Computed values

| Formula | Symmetry | System | Functional | Remark | Result | lab value |
|---|---|---|---|---|---|---|
| Rb2MnSe2 | Ibam, orthorhombic | Cu atom occupying a Mn lattice site, 1 of 6 replaced | HSE03 | not the ground state | computed widest gap near the Fermi level 1.885 eV; computed gap between filled and empty levels 0.445 eV; net spin moment of the cell 24 μB; largest spin moment on one atom 4.456 μB | - |
| V2W3CN4 | P3m1, trigonal | neutral N vacancy (site 3 of 4), 40-atom cell, chemical potentials of the pure elements | DFT (PBEsol) | - | formation energy 0.6 eV | - |
| Ba7Bi3O2 | I4/mmm, tetragonal | neutral N interstitial, periodic cell with 24 atoms | r2SCAN meta-GGA | - | density of states within about 0.4 eV of the Fermi level 0.327 states/eV per atom | - |
| La6InPbGe | P-6, hexagonal | - | vdW-DF-C09 | doubtful: it includes the strain energy of another functional's geometry | formation energy -0.5 eV per atom | - |
| Gd2CuS2Te2O14 | P-1, triclinic | neutral O vacancy (site 1 of 7), periodic cell with 42 atoms | DFT (PBEsol) | - | mean outward shift of the defect site's first shell of neighbours -0.133 Å; largest shift of a host atom 0.163 Å | - |
| D019 Co3Pt | - | - | DFT (PBEsol) | - | magnetic moment 1.4 μB per atom | - |
| Cd3Zn2SeTe4 | I-4m2 | (100) surface, 8.8 Å film | DFT (PBEsol) | - | electron affinity 3.9 eV | - |
| NiCr2S4 | I41/amd, tetragonal | - | DFT (PBEsol) | doubtful | density of states within about 0.4 eV of the Fermi level 0.524 states/eV per atom; spin polarisation near the Fermi level 59.84 %; largest spin moment on one atom 2.377 μB | NiCr2S4 (monoclinic, C2/m): ordered moment = 2 μB (for Cr, neutron diffraction) |
| LuSc3Nb4Si4 | I4mm, tetragonal | - | r2SCAN meta-GGA | doubtful: the cell and its end members may not have kept one structure | energy of mixing from ScNbSi and LuNbSi in the P4/nmm structure 2.952 meV/atom | - |
| ZrPtSSe3 | Cm, monoclinic | 2D sheet, 1 monolayer | HSE06+D3 | doubtful | electron affinity 4.6 eV | - |
| In2Ga4AlAs7 | R3m | neutral Al-on-Ga antisite (site 1 of 4), 56-atom cell, from the pure elements | HSE06 hybrid DFT | - | formation energy -0.3 eV | - |
| Ti5VC3 | Cmmm, orthorhombic | neutral Ti vacancy (site 3 of 4), 36-atom cell, chemical potentials of the pure elements | HSE06 hybrid DFT | doubtful: it includes the strain energy of another functional's geometry | formation energy 5.2 eV | - |
| K2P3 | Fmmm, orthorhombic | neutral P vacancy (4-fold site), supercell of 30 atoms, under phosphorus-rich conditions | DFT (PBEsol) | - | formation energy 1.1 eV | - |
| Y3IrPd2Al3 | P31m | Au substituting for Pd, 1 in 6 | r2SCAN+SOC | - | substitution energy -0.1 eV | - |
| Ag6ZnGa | P4/mmm, tetragonal | Cd atom occupying a Ga lattice site, 1 of 4 replaced | r2SCAN+SOC | - | substitution energy -0.3 eV | - |
| Sr2Pt4Zn3Ga | C222, orthorhombic | Au atom occupying a Zn lattice site (4-fold site), 1 of 9 replaced | r2SCAN meta-GGA | - | substitution energy 0.7 eV | - |
| UNCl(100) surface | P4/nmm, tetragonal | slab thickness = 3.8 Å | MS1 | doubtful: it includes the strain energy of another functional's geometry | surface energy 0.4 J/m² | - |
| PdAuAgIn | I-4m2, tetragonal | Cd atom occupying a Pd lattice site, doped with 12.5% cadmium | WC | - | density of states within about 0.4 eV of the Fermi level 0.340 states/eV per atom | - |
| AgCu4(001) surface | C2/m, monoclinic | slab thickness = 12.4 Å | MACE-MPA-0 (machine-learned potential) | - | surface energy 1.4 J/m² | - |
| TaTi4C5(001) surface | I4/m, tetragonal | slab thickness = 4.3 Å | r2SCAN+SOC | doubtful: it includes the strain energy of another functional's geometry | surface energy 2.0 J/m² | - |
| SrInGeH | P3m1, trigonal | - | HSE06 hybrid DFT | - | computed band gap 1.0 eV | - |
| Ga2AlP2Sb | Imm2 | (100) surface, 8.0 Å film | PET-MAD-S 1.6 (machine-learned potential) | - | surface energy 0.7 J/m² | - |
| ZrCoNiZn | F-43m, cubic | neutral Co-on-Ni antisite defect, periodic cell with 32 atoms | r2SCAN meta-GGA | - | spin polarisation near the Fermi level 44.65 %; largest spin moment on one atom 1.163 μB | - |
| Li2IrSi3 | P63/mmc, hexagonal | - | AM05 | - | density of states within about 0.4 eV of the Fermi level 0.280 states/eV per atom | - |